Compound; System; Functional; Remark; (1+/1-) level's depth below the conduction band minimum [eV]; (1+/1-) level relative to the valence band maximum [eV]
N on O's site in amorphous InGaZnO4 of low density (5.53 g/cm³); at an O site originally bonded to Zn at 1.84 Å, Zn at 1.87 Å, In at 2.11 Å; HISS; "a learned potential made the glass; not checked against measurements, and a related check on crystals missed; one site in one model; may include the glass's own relaxation"; 1.09; 2.46